Simulation summary

We ran r²SCAN on an O atom (neighbours Ga at 1.82 Å (which has 4 O), In at 2.15 Å (6 O), In at 2.18 Å (5 O)) in a-InGaZnO4 at a low density of 5.24 g/cm³ (defect-free, quenched sample 4) (remark: not checked against measurements; a learned potential made the glass) and found that its initial-state chemical shift of the O 1s binding energy from its mean in the defect-free film is -0.49 eV.